DFT results

With HSE06 (relaxed in HSE06), we obtain for substitutional Cl on the O site in amorphous In-Ga-O (In:Ga = 1:5) (O site, d(Ga–O) = 1.85, 1.86 Å and d(In–O) = 2.18 Å in the defect-free cell) (remark: a learned potential made the glass; not checked against measurements; one site in one model) a reaction energy ΔE for V_O (charge 0) + ½Cl$_2$ → filled site (charge +1) with E$_F$ at the conduction band minimum (negative if favourable) of -1.20 eV and a reaction energy ΔE for V_O (charge +2) + ½Cl$_2$ → filled site (charge +1) with E$_F$ at the conduction band minimum (negative if favourable) of -3.03 eV. Calculations on substitutional N on the O site in amorphous In-Zn-O (In:Zn = 5:1) (O site originally coordinated by Zn (2.07 Å) and three In (2.16, 2.19 and 2.33 Å)) with DD-PBE0 (remark: a learned potential made the glass; not checked against measurements, and a related check on crystals missed; one site in one model) yield a reaction energy ΔE for V_O (charge 0) + ½N$_2$ → filled site (charge -1) with E$_F$ at the conduction band minimum (negative if favourable) of 0.21 eV and a reaction energy ΔE for V_O (charge +2) + ½N$_2$ → filled site (charge -1) with E$_F$ at the conduction band minimum (negative if favourable) of 1.41 eV. With HSE06, we obtain for Cl_O in amorphous In-Ga-Zn-O (In:Ga:Zn = 1:1:4) (O site originally coordinated by Ga (1.84 Å), two Zn (1.99 and 2.25 Å) and In (2.18 Å)) (remark: a learned potential made the glass; not checked against measurements; one site in one model) a reaction energy ΔE for V_O (charge 0) + ½Cl$_2$ → filled site (charge +1) with E$_F$ at the conduction band minimum (negative if favourable) of -1.79 eV and a reaction energy ΔE for V_O (charge +2) + ½Cl$_2$ → filled site (charge +1) with E$_F$ at the conduction band minimum (negative if favourable) of -2.21 eV. Calculations on Cl_O in amorphous In-Ga-Zn-O (In:Ga:Zn = 10:1:1) (O site, d(Ga–O) = 1.86, 1.87 Å and d(Zn–O) = 1.97 Å in the defect-free cell) with HISS (remark: a learned potential made the glass; not checked against measurements; one site in one model; includes a lasting rearrangement of the glass) yield a reaction energy ΔE for V_O (charge 0) + ½Cl$_2$ → filled site (charge +1) with E$_F$ at the conduction band minimum (negative if favourable) of -3.42 eV and a reaction energy ΔE for V_O (charge +2) + ½Cl$_2$ → filled site (charge +1) with E$_F$ at the conduction band minimum (negative if favourable) of -1.95 eV.